Computed values

With DFT (r2SCAN), we obtain for Zr2FeRu (P4/mmm) a main component Vzz of the EFG tensor at Zr of 0.36 ×10²¹ V/m², a ηQ(Zr) of 0.00, a magnitude of the Zr quadrupole coupling constant of 1.53 MHz, a highest Zr NQR frequency of 0.458 MHz, a main component Vzz of the EFG tensor at Fe of 0.44 ×10²¹ V/m² and a ηQ(Fe) of 0.00. With DFT (r2SCAN), we obtain for MgHf2Zr (P4/mmm) an average partial charge on magnesium by Bader partitioning of 1.26 e, an average partial charge on hafnium by Bader partitioning of -0.92 e and an average partial charge on zirconium by Bader partitioning of 0.57 e. Calculations on Y3Mg3PtCuAl (P-6) with DFT (r2SCAN) yield a shear modulus of 29.6 GPa, an elastic modulus of 77.4 GPa, a Poisson's coefficient ν of 0.31, a ρ of 5.19 g/cc, a bulk modulus of 66.8 GPa and a Ranganathan–Ostoja-Starzewski anisotropy index of 1.4. Calculations on rhombohedral LaY2Ni9 (R-3m, no. 166) with DFT (r2SCAN) yield a B0 of 137 GPa.